First-principles data

LDA run on monoclinic SiSe₂ in No. 14, rhenium-for-silicon substitution (site 2 of 2), 1 in 8 finished: total spin moment per cell = 1.001 μB, largest single-site spin moment (m_max) = 0.597 μB
HISS run on monoclinic Ga₂Se₃ in No. 12, atomically thin sheet, 1 layer finished: theoretical energy band gap = 2.37 eV; vs experimental value: bulk Ga2Se3 (β, Cc): band gap 1.98 eV (300 K, indirect, optical absorption)
WC run on cubic Sr₂MgAg in No. 225, lanthanum-for-strontium substitution, 1 in 16 finished: electronic DOS in a window of about ±0.4 eV centered on the Fermi energy = 0.821 states/eV per atom
PBEsol run on orthorhombic Cd₂Hg₂ZnS₅ in No. 22 finished: theoretical widest DOS gap near the Fermi level E_F = 0.442 eV, theoretical E_gap (HOMO-LUMO) = 0.442 eV
r2SCAN run on tetragonal In₂Al₃Sb₅ in No. 119 finished: formation energy = -0.25 eV/atom
HSE06 run on rhombohedral Mo₃S₄ in No. 148, boron-for-sulfur substitution (4-fold site), 1 in 16 finished: theoretical E_gap (HOMO-LUMO) = 0.000 eV
r2SCAN+rVV10 run on monoclinic PbCdSn₂Te₄ in No. 12, (010) surface plane, 8.8 Å film finished: electron affinity = 4.14 eV
r2SCAN run on orthorhombic La₃Al₂Sn₂ in No. 71 finished: cell volume per atom = 29.4 Å³/atom